First-principles data

| formula | symmetry | case | method | local magnetic moment of the topmost V atoms [μB] |
|---|---|---|---|---|
| V2SiO5(0 0 1) slab | Fddd | terminated by half a plane of V over 2 O | r2SCAN+U | 1.29 |